beta-Co, (111) slab, 10.0 Å thick film by GGA-PBEsol → average DOS within approximately ±0.2 eV of the Fermi level 1.137 states/eV per atom, degree of spin polarisation around E_F -73.43 %, largest atomic spin magnetic moment 1.694 μB